revPBE predicts that HfTiS₄ (P4̄m2) has a theoretical band gap of 0.3 eV. DFT-PBEsol gives Zn₄Ga₂O₇ (P6₃/mmc) a theoretical band gap of 0.9 eV. SCAN predicts that Hf₄TiC₅ (R3̄m) has a theoretical band gap of 0.0 eV. DFT-PBE predicts that Al₂AsP (P4̄m2) has a theoretical band gap of 1.3 eV. HSEsol predicts that Hf₃TiO₈ (P4/mmm) has a theoretical band gap of 2.8 eV. DFT-PBE gives SiCO₄ (C222₁) (15 GPa) a theoretical band gap of 6.8 eV. BLYP predicts that Ta₄NbWCN₅ (Pm) (+2.25% axial strain in the [010] direction) has a theoretical band gap of 0.0 eV. DFT-PBE predicts that CO2 (P42/mnm) (at 4 GPa) has a theoretical band gap of 0.9 eV. DFT-PBEsol gives willemite-II silicon nitride a theoretical band gap of 3.9 eV. Measurements on Si3N4 (amorphous) find a band gap of 5.0 eV (298 K). DFT (r2SCAN) gives GaBAsSb (Pmm2) (at the lattice parameters of InBAsSb) a theoretical band gap of 0.0 eV. PW91 predicts that Pd₃Ir (Pm3̄m) has a theoretical band gap of 0.0 eV. GW (G0W0 from PBE) gives In₃GaN₄ (Cm) a theoretical band gap of 0.6 eV.